First-principles data

r2SCAN+rVV10 with HSE06 band edges gives IrAs3(100)/NdOBr(001) (remark: 4f levels left out) a valence offset (film less substrate) of 2.79 eV and a conduction offset (film less substrate) of -1.98 eV.

DFT (r2SCAN) predicts that crystalline MoYN2 on amorphous HfO2 with 7 O/nm² between them (remark: a learned potential made the glass) has a work function of the parted electrode of 4.037 eV.

DFT (r2SCAN) gives a NbZn3 contact on β-Ga2O3(100) an interface energy of 1.49 J/m².

r2SCAN+rVV10 gives a ZnGa2O4(100)/Ir(100) junction (remark: an idealized interface; this method failed its lab check) an inverse interface capacitance with frozen ions of -0.9 m²/F and an added equivalent oxide thickness with frozen ions of -0.3 Å.

r2SCAN with HSE06 band edges predicts that an Y3Si5 contact on InAlP2(110) (remark: this method failed a lab check: a barrier's change between two contacts on one III–V crystal; this method failed a lab check: a barrier's change between two nitrides or other such compounds on Si or Ge) has an electron barrier of 0.86 eV and a hole barrier of 1.37 eV.

r2SCAN+rVV10 with HSE06 band edges predicts that cubic ZnS(110)/Ca2Ga2O5(010) has a valence offset (film less substrate) of 1.18 eV and a conduction offset (film less substrate) of 0.58 eV.

r2SCAN+rVV10 gives a Sb2S3(100)/BaMoO4(001) junction a work of separation of 0.29 J/m², a shortest distance across of 2.75 Å and an interface dipole of 0.20 eV.

r2SCAN with hybrid band edges gives GaN covered by Zr0.9Al0.1O1.67N0.19 (remark: a learned potential made the glass) a hole barrier of 0.562 eV.